## the gas-phase ion-pair formation e⁻ + SnMe2(OH) → SnMe2⁺ + OH⁻ + e⁻
B2GP-PLYP-D3(BJ)//ωB97X-D3(BJ) results
remark: not checked against measurements
Eth (thermochemical, 0 K): 8.71 eV

## bare Ru(0001) substrate, ordered monolayer of the phosphonic acid C6H7O3P (R-PO(OH)2 → RPO3* + H2, R = phenyl), molecular coverage 3.97 nm⁻², 2 per periodic cell
r2SCAN+rVV10 on rev-vdW-DF2 geometries results
remark: this kind of calculation missed its lab check; such changes were mostly too negative
work function change upon coating: -1.22 eV

## the gas-phase reaction [InMe2(NH2)]2 → 2 InMe2(NH2)
CCSD(T)//PBE0-D3(BJ) results
remark: not checked against measurements
heat of dissociation at 298 K: 209.9 kJ/mol

## gas-phase reaction InH3 → InH2 + H
a collision-limit estimate on CCSD(T)//PBE0-D3(BJ) results
remark: not checked against measurements
upper bound on log10(k∞/s⁻¹) at 200 °C: -16.4
upper bound on log10(k∞/s⁻¹) at 300 °C: -10.6
upper bound on log10(k∞/s⁻¹) at 400 °C: -6.5

## bond cleavage in SiBr2N(CH3)2* yielding N(CH3)2* and SiBr2* on a hexagonal MoSi2(10-11) surface terminated by Si atoms
optB88-vdW//rev-vdW-DF2 results
remark: the same calculation in rev-vdW-DF2 missed its lab check; the saddle has no imaginary mode on a rigid slab; the barrier may be too low, as DFT didn't follow the whole path
forward activation barrier from the adsorbed reactant: 0.40 eV

## amorphous SiO2 with an amorphous Y2O3 overlayer, mean line of the regular O atoms inside the amorphous SiO2 in a stack
PBEsol on HSE06 geometries results
remark: one small model of the interface
standard deviation of per-atom O 1s shifts in the initial-state approximation: 0.18 eV

## HCl on clean NiSi(010) (Pnma setting, b the shortest axis), molecular adsorption, coverage 0.89 nm⁻²
RPBE results
remark: not checked against measurements; the thin slab distorts; the surface is metastable, as it has a lower form; at best metastable, as a reacted form is lower in r2SCAN+rVV10
adsorption energy E_ads (negative = exothermic): -0.04 eV

## HfO2 in Pca21, interstitial H
r2SCAN with HSE06 band edges results
remark: a lower state may be missing
highest stable defect charge state: 1 e
lowest stable defect charge state: -1 e